Simulation summary

With rev-vdW-DF2, we obtain for the reaction Ti(N(CH3)2)2Cl2* → Ti(CH3NCH2)(N(CH3)2)Cl2* + H* on Si-terminated C54-TiSi2(111) precovered with 5.1 I per nm² (simulation cell of 1.36 nm² in the surface plane) (remark: this method missed its lab check on clean surfaces' barriers) an activation energy from the adsorbed reactant of 1.24 eV and an E$_{TS}$ relative to the gas-phase reactant of 0.62 eV.
With optB88-vdW//rev-vdW-DF2, we obtain for the reaction SiCl3I* → SiCl3* + I* on Mo/Si-terminated tetragonal MoSi2(110) (remark: the same calculation in rev-vdW-DF2 missed its lab check) an activation energy from the adsorbed reactant of 0.19 eV and an E$_{TS}$ relative to the gas-phase reactant of -2.13 eV.